| Compound | System | Theory | Remark | Ru local moment for q = +1 (PAW sphere) [μB] |
|---|---|---|---|---|
| rock-salt lead selenide | Ru dopant on a Pb site (RuPb) | r2SCAN+rVV10 | the spin is unsure | 0.74 |